Simulation summary

* RbAgTe (P63/mmc): DFT-PBEsol Debye temperature from elastic wave velocities 175.5 K
* orthorhombic TaPSe (Immm, orthorhombic): DFT-r2SCAN Debye temperature from elastic wave velocities 380.6 K